First-principles data

crystal	space group	method	remark	result
Ca7Ni13	Pmna	DFT (r2SCAN)	the magnetic order is undecided	net spin moment 0.10 Bohr magnetons per atom
YMgCo$_4$	F-43m, cubic	DFT (r2SCAN)	-	V/N 14.4 Å3/atom